[HSE06] Pd3Se4 (C2/m), -1.5% uniaxial strain along [100]: density of states within about 0.2 eV of the Fermi level = 0.344 states/eV per atom
[HISS] Hf5C4P (Immm): density of states within about 0.2 eV of the Fermi level = 0.112 states/eV per atom
[rev-vdW-DF2] YPt2Ge2 (P4/nmm), at 6 GPa: density of states within about 0.2 eV of the Fermi level = 0.493 states/eV per atom
[LDA] Hf2IrPtCu2Al2 (P-4m2): density of states within about 0.2 eV of the Fermi level = 0.504 states/eV per atom
[r²SCAN] Ti6CrSb2 (Amm2), at 12 GPa (remark: doubtful: the average over energy may be far from the value at the Fermi level itself, and can even change the other way): density of states within about 0.2 eV of the Fermi level = 0.978 states/eV per atom
[PBEsol] TiNb5NiPt (Pmm2), +1.5% (100) biaxial strain: density of states within about 0.2 eV of the Fermi level = 0.834 states/eV per atom, energy relative to the unstrained cell = 9.224 meV/atom, mean in-plane stress, positive in tension = 5.968 GPa
[PBEsol] Ta2Ir3Co3 (Pm): density of states within about 0.2 eV of the Fermi level = 0.668 states/eV per atom
[r²SCAN] SmRuGe (P4/nmm): density of states within about 0.2 eV of the Fermi level = 1.243 states/eV per atom, spin polarisation near the Fermi level = 78.62 %, largest spin moment on one atom = 5.390 μB
[r²SCAN] ScCr4C4 (I4/m), at 6 GPa: density of states within about 0.2 eV of the Fermi level = 0.733 states/eV per atom
[optB88-vdW] IrCu5 (R32): density of states within about 0.2 eV of the Fermi level = 0.448 states/eV per atom
[PBEsol] MgCdPd4Ga2 (P4/mmm): density of states within about 0.2 eV of the Fermi level = 0.395 states/eV per atom
[r²SCAN] KrF2 (Fm-3m): density of states within about 0.2 eV of the Fermi level = 3.040 states/eV per atom, mean Fermi velocity = 0.913 10⁵ m/s
[PBEsol] Ga3Al2N4P (R3m), +1.2% uniaxial strain along [0001]: density of states within about 0.2 eV of the Fermi level = 0.097 states/eV per atom, energy relative to the unstrained cell = 1.780 meV/atom, uniaxial stress, positive in tension = 3.465 GPa
[PBEsol] LiCo2SbSe4 (I-42m): density of states within about 0.2 eV of the Fermi level = 0.841 states/eV per atom
[PBEsol] Hf5Ga2N3 (R-3m): density of states within about 0.2 eV of the Fermi level = 0.330 states/eV per atom
[HSEsol] LaGa (Pm-3m): density of states within about 0.2 eV of the Fermi level = 0.348 states/eV per atom, mean Fermi velocity = 5.363 10⁵ m/s
[OFR2] Sc4Bi2SeS (I-4m2): density of states within about 0.2 eV of the Fermi level = 0.534 states/eV per atom
[r2SCAN+rVV10] BaNiGe2 (Cmcm): density of states within about 0.2 eV of the Fermi level = 0.605 states/eV per atom
[r²SCAN] D03 Cu3Al, +0.75% (110) biaxial strain: density of states within about 0.2 eV of the Fermi level = 0.256 states/eV per atom, mean Fermi velocity = 12.26 10⁵ m/s, energy relative to the unstrained cell = 1.131 meV/atom, mean in-plane stress, positive in tension = 2.254 GPa
[r²SCAN] MnPd2Co (I4/mmm): density of states within about 0.2 eV of the Fermi level = 0.546 states/eV per atom, mean Fermi velocity = 4.477 10⁵ m/s, spin polarisation near the Fermi level = -51.27 %, largest spin moment on one atom = 4.088 μB, orbital moment of the most magnetic element = 0.011 μB
[r²SCAN] Y4SnSbS2 (P2/m), -2.4% equibiaxial strain in (010), other strain components zero: density of states within about 0.2 eV of the Fermi level = 0.283 states/eV per atom, energy relative to the unstrained cell = 16.51 meV/atom, mean in-plane stress, positive in tension = -4.570 GPa
[r²SCAN] full-Heusler MnCo2Al: density of states within about 0.2 eV of the Fermi level = 0.683 states/eV per atom, mean Fermi velocity = 2.276 10⁵ m/s, spin polarisation near the Fermi level = -9.56 %, largest spin moment on one atom = 3.110 μB
[vdW-DF2] Ni3Pd3InSn (Pm), +2% equibiaxial strain in (010), other strain components zero: density of states within about 0.2 eV of the Fermi level = 0.714 states/eV per atom
[r2SCAN+rVV10] Ti2MoSe2Te4 (P3m1): density of states within about 0.2 eV of the Fermi level = 0.434 states/eV per atom
[rVV10] Ba3BiAs4 (Immm), ε_[001] = +2.25%, uniaxial (remark: doubtful): density of states within about 0.2 eV of the Fermi level = 0.396 states/eV per atom
[r²SCAN] Y3NiZn2Al3 (P-62m), ε_[0001] = +2%, uniaxial: density of states within about 0.2 eV of the Fermi level = 0.645 states/eV per atom, uniaxial stress, positive in tension = 0.714 GPa
[r²SCAN] RuTi2O6 (P312), -1.5% (0001) biaxial strain: density of states within about 0.2 eV of the Fermi level = 0.281 states/eV per atom, spin polarisation near the Fermi level = -99.70 %, largest spin moment on one atom = 1.342 μB, energy relative to the unstrained cell = 5.580 meV/atom, mean in-plane stress, positive in tension = -5.630 GPa
[rev-vdW-DF2] Sn2MnTe4 (R-3m), on the lattice of Ge2MnTe4: density of states within about 0.2 eV of the Fermi level = 0.478 states/eV per atom, spin polarisation near the Fermi level = 18.93 %, largest spin moment on one atom = 3.374 μB
[r²SCAN] CaAgBi (P-6m2): density of states within about 0.2 eV of the Fermi level = 0.184 states/eV per atom
[HSE12] Nb3Mn (P4/nmm) (remark: not the ground state): density of states within about 0.2 eV of the Fermi level = 0.725 states/eV per atom, spin polarisation near the Fermi level = -19.66 %, largest spin moment on one atom = 4.308 μB
[BEEF-vdW] TaPt2Ni (I4/mmm), ε_[001] = +1%, uniaxial: density of states within about 0.2 eV of the Fermi level = 0.438 states/eV per atom, mean Fermi velocity = 4.671 10⁵ m/s, energy relative to the unstrained cell = 1.052 meV/atom, uniaxial stress, positive in tension = 2.330 GPa
[rev-vdW-DF2+U+SOC] GdCo2Ge2 (I4/mmm), lattice fixed to that of NpCo2Ge2: density of states within about 0.2 eV of the Fermi level = 0.642 states/eV per atom, largest spin moment on one atom = 6.865 μB, largest orbital moment on one atom, in size = 0.001 μB